First-principles data

[r²SCAN] orthorhombic GaVO4 (space group Cmmm): energy of formation = -2.24 eV per atom
[GGA-PBE] tetragonal KScTi2O6 (space group I-42m) (remark: doubtful: it includes the strain energy of another functional's geometry): energy of formation = -2.83 eV per atom
[GGA-PBE] orthorhombic NbNiSi2 (space group Pmm2) (remark: doubtful: it includes the strain energy of another functional's geometry): energy of formation = -0.31 eV per atom
[DFT-LDA] RuCoCuAl (space group F-43m) (remark: doubtful: it includes the strain energy of another functional's geometry): energy of formation = -0.11 eV per atom